DFT results

Q: What does HSE06 give for V_O(2H) in amorphous InGaZnO₄ obtained with a 270 K/ps quench (E_F = E_C, with ½O₂ and ½H₂ as reference states) (remark: a learned potential made the glass; not checked against measurements)?
A: The standard deviation over sites of the formation energy (charge +2) is 0.55 eV and the standard deviation over sites of the formation energy (charge 0) is 0.71 eV.